Ga_As near the Al2O3/In0.5Ga0.5As(001) heterointerface on the cation-terminated face, cation-terminated In0.5Ga0.5As(001)/Al2O3, lower face, interface 2, 0.7 Å inside the In0.5Ga0.5As, 2 Ga + 2 In site coordination
functional: TASK
remark: one site in one model; a metastable level in HSE06; its depth differs with its charge; the same calculation in HSE06 missed its lab check
thermodynamic charge transition level ε(-1/-2) referenced to the In0.5Ga0.5As valence band maximum: 0.69 eV